{"formula": "Ga₂Sc₆ON", "sg": "Fm3̄m, no. 225", "xc": "DFT (r2SCAN)", "interband ε_2 averaged over 800–2500 nm": 8.5}
{"formula": "C₃H₁₀BaNO₉P₃", "sg": "P1̄, no. 2", "xc": "r2SCAN+rVV10", "V_zz(Ba) [×10²¹ V/m²]": 7.12, "barium electric field gradient (EFG) asymmetry parameter": 0.61, "magnitude of e²qQ/h at the Ba site [MHz]": 40.6, "maximum barium nuclear quadrupole resonance (NQR) frequency [MHz]": 21.5, "V_zz(N) [×10²¹ V/m²]": -1.98, "nitrogen electric field gradient (EFG) asymmetry parameter": 0.16}
{"formula": "Tb3CuSiSe7", "sg": "P63", "xc": "DFT (r2SCAN)", "bulk modulus B_0 [GPa]": 62}
{"formula": "Ag2GaAl", "sg": "Pmm2", "xc": "DFT (r2SCAN)", "ΔE_f [eV/atom]": -0.01}
{"formula": "Ba2Ag3In2", "sg": "Cmcm", "xc": "DFT (r2SCAN)", "occupation n_5p per Ba atom": 6.0, "occupied Ba 5p band centre relative to E_F [eV]": -14.17, "occupation n_4d per Ag atom": 9.9, "occupied Ag 4d band centre relative to E_F [eV]": -5.02, "occupation n_5s per In atom": 1.4, "occupied In 5s band centre relative to E_F [eV]": -5.32}
{"formula": "CaSbF₅", "sg": "C2/c, no. 15", "xc": "r2SCAN shifted to the HSE06 gap", "direct absorption edge (α = 1 μm⁻¹) [eV]": 5.84, "calculated optical absorption onset relative to E_g [eV]": 0.00, "direct absorption edge (α = 10 μm⁻¹) [eV]": 5.94, "589 nm absorption coefficient due to k-conserving transitions [per μm]": 0.00, "limiting efficiency of a 0.5-micrometre-thick solar cell based on the direct absorption spectrum [%]": 0.0}
{"formula": "SnVF4", "sg": "C2/c", "xc": "r2SCAN+U", "largest sphere-integrated spin magnetic moment [μ_B]": 2.25}
{"formula": "Tl9AmSe6", "sg": "I4/m", "xc": "r2SCAN+rVV10", "absolute local spin moment on Am including SOC [μ_B]": 5.79}